DFT results

AlAsGaInSb₂ (space group #21) / DFT-PBEsol / formation enthalpy 0.0 eV atom⁻¹
CdMnTe₂ (space group #164) / DFT-PBE (remark: not the ground state) / formation enthalpy -0.2 eV atom⁻¹
BCsNa₂O₃ (space group #59) / MACE-MPA-0 (machine-learned potential) / formation enthalpy -2.1 eV atom⁻¹
SnSb2Te4 (space group R-3m), sheet, 1 layer / rev-vdW-DF2 / formation enthalpy -0.1 eV atom⁻¹
AsCo₂S₂Sb (space group #4) / PET-OMat-S+D3(BJ) (machine-learned potential) / formation enthalpy -0.5 eV atom⁻¹
ordered In₀.₅Ga₀.₅Bi (space group #166) / WC / formation enthalpy 0.1 eV atom⁻¹
1T-platinum diselenide (space group #164) / vdW-DF-C09 / formation enthalpy -0.3 eV atom⁻¹
HfN₆Ti₅ (space group #10) / DFT (LDA) (remark: doubtful: it includes the strain energy of another functional's geometry) / formation enthalpy -2.4 eV atom⁻¹
As₂MgSn (space group #160) / DFT-PBEsol / formation enthalpy -0.2 eV atom⁻¹
C₃Ge (space group #44) / PET-OMat-S (machine-learned potential) / formation enthalpy 0.6 eV atom⁻¹
Al₇In₂Ni₆ (space group #146) / DFT (LDA) (remark: doubtful: it includes the strain energy of another functional's geometry) / formation enthalpy -0.5 eV atom⁻¹
ordered TaAs₀.₅P₀.₅ (space group #44) / DFT-PBE / formation enthalpy -0.7 eV atom⁻¹
PtPdSi2 (space group Pmc21) / PET-MAD-S 1.6 (machine-learned potential) / formation enthalpy -0.6 eV atom⁻¹
CoH₆Sr₂ (space group #225) / DFT (LDA) (remark: doubtful: it includes the strain energy of another functional's geometry) / formation enthalpy -0.8 eV atom⁻¹
AuCu5Sn6 (space group P-3m1) / PBE+D3(BJ) / formation enthalpy -0.1 eV atom⁻¹
ordered ZnSi₀.₅Ge₀.₅N₂ (space group #7) / PET-OMat-S (machine-learned potential) / formation enthalpy -0.5 eV atom⁻¹
Ge₂Si₄Ta₂Ti (space group #21) / PET-MAD-S 1.6 (machine-learned potential) / formation enthalpy -0.4 eV atom⁻¹
ordered In₀.₅Al₀.₁₂₅Ga₀.₃₇₅Se₀.₅Te₀.₅, nanosheet / PET-OMAD-S (machine-learned potential) / formation enthalpy -0.3 eV atom⁻¹
ordered Hf₀.₈₇₅Zr₀.₁₂₅C (space group #12) / DFT-PBE / formation enthalpy -1.0 eV atom⁻¹
corundum vanadium(III) oxide / RPBE (remark: doubtful: it includes the strain energy of another functional's geometry) / formation enthalpy -2.1 eV atom⁻¹ [expt.: formation enthalpy -1226 kJ/mol (298 K)]
2H-lead(II) iodide (space group #164) / DFT (LDA) (remark: doubtful: it includes the strain energy of another functional's geometry) / formation enthalpy -1.0 eV atom⁻¹ [expt.: formation enthalpy -41.6 kcal/mol (298 K)]
ullmannite-type NiSbSe / MACE-MPA-0 (machine-learned potential) / formation enthalpy -0.3 eV atom⁻¹
CoPtNiAl3 (space group Amm2) / SevenNet-l3i5 (machine-learned potential) / formation enthalpy -0.7 eV atom⁻¹
IrSi₂Ti (space group #26) / vdW-DF-cx (remark: doubtful: it includes the strain energy of another functional's geometry) / formation enthalpy -0.5 eV atom⁻¹